Calculated properties

Task: estimate the r²SCAN result for IrSnTe4 (C2/m) (remark: doubtful: it includes the strain energy of another functional's geometry).
Answer: E_f -0.2 eV per atom

Task: estimate the r²SCAN+rVV10 result for Ni2GaS3 (Cc).
Answer: E_f -0.6 eV per atom

Task: estimate the GGA-PBEsol result for TiCo5 (Cmmm).
Answer: E_f -0.2 eV per atom

Q: What does HSE give for Fe2Pt3Ni (P4/mmm) (remark: doubtful: it includes the strain energy of another functional's geometry)?
A: The E_f is -0.5 eV per atom.

Task: estimate the GGA-PBEsol result for Au2Ag6Sb (Immm).
Answer: E_f 0.0 eV per atom

Task: estimate the MS0 result for SrWO4 (I4_1/amd).
Answer: E_f -2.7 eV per atom
In experiments on SrWO4 (tetragonal, I41/a), the formation enthalpy is -1639.7 kJ/mol, or -2.8324 eV/atom (298 K).

Task: estimate the PET-OMAD-S (machine-learned potential) result for Al2B4SbPAs4 (Cm).
Answer: E_f 0.0 eV per atom

Task: estimate the HSE result for MgSiPAs (Cc).
Answer: E_f -0.5 eV per atom

Q: What does HSE give for Mn6CoNiP8 (Cm) (remark: doubtful: it includes the strain energy of another functional's geometry)?
A: The E_f is 0.0 eV per atom.

Task: estimate the PBEsol+D3(BJ) result for InAlS3 (C2/m) (remark: doubtful: it includes the strain energy of another functional's geometry).
Answer: E_f -0.8 eV per atom

Task: estimate the LAK result for ZrFePd4 (F-43m) (remark: doubtful: it includes the strain energy of another functional's geometry).
Answer: E_f -0.1 eV per atom

Q: What does GGA-PBEsol give for BiNbO4 (C2/c)?
A: The E_f is -2.2 eV per atom.

Task: estimate the PET-MAD-S 1.6 (machine-learned potential) result for MgIn2AlSn2 (Ibam).
Answer: E_f 0.0 eV per atom

Task: estimate the GGA-PBEsol result for Hf2ZrTiN4 (P3m1).
Answer: E_f -1.8 eV per atom

Task: estimate the PET-OMat-S (machine-learned potential) result for SnWMoSe3S3 (Cm) (remark: doubtful: it includes the strain energy of another functional's geometry).
Answer: E_f -0.4 eV per atom

Task: estimate the r²SCAN+SOC result for an atomically thin sheet of NbWS2Se2 (C2/m) (layer number N = 1) (remark: doubtful: it includes the strain energy of another functional's geometry).
Answer: E_f -0.9 eV per atom